Within DFT-r2SCAN, wz-AlN:Ca,Si with 16.7% Ca and 16.7% Si as percentages of all cation sites ((0001) monodomain film, in-plane biaxial strain -1%, a single quasi-random Al₃₂Ca₈Si₈N₄₈ configuration) (remark: the same calculation in r2SCAN+rVV10 missed its lab check; functionals disagree widely) is found to have an effective thin-film piezoelectric coefficient d33,f (substrate-clamped, along the surface normal) of 1.85 pm/V.

wz-AlN:Ca,Ti with 8.33% Ca and 8.33% Ti as percentages of all cation sites ((0001) monodomain film, in-plane biaxial strain 0%, a single quasi-random Al₄₀Ca₄Ti₄N₄₈ configuration) was studied in DFT-r2SCAN (remark: the same calculation in r2SCAN+rVV10 missed its lab check), where its effective thin-film piezoelectric coefficient d33,f (substrate-clamped, along the surface normal) equals 5.45 pm/V.

Within DFT-PBEsol, ZnO (wurtzite), Mg content 16.7% of cation sites ((0001) monodomain film, in-plane biaxial strain +1%, a single quasi-random Zn₄₀Mg₈O₄₈ configuration) (remark: the same calculation in r2SCAN+rVV10 missed its lab check) is found to have an effective thin-film piezoelectric coefficient d33,f (substrate-clamped, along the surface normal) of 7.94 pm/V.

Within r²SCAN+rVV10, polar orthorhombic HfO₂ (space group 29) with cation-site Y at 6.25% and compensating O vacancies on 1.56% of the O sublattice ((111) thin film under -1% epitaxial strain, equal biaxial, one Hf₃₀Y₂O₆₃ SQS supercell, single-domain, Cartesian 1 along the longest lattice vector of the polar cell, 3 along +P with fluorite as the zero of polarization) (remark: not checked against measurements) is found to have an effective thin-film piezoelectric coefficient d33,f (substrate-clamped, along the surface normal) of -2.29 pm/V.